Calculated properties

DFT-LDA predicts that orthorhombic NiIrCo$_{2}$ in F222 (remark: doubtful: it includes the strain energy of another functional's geometry) has an energy of mixing from IrCo and NiCo in the I41/amd structure of 58.59 meV/atom.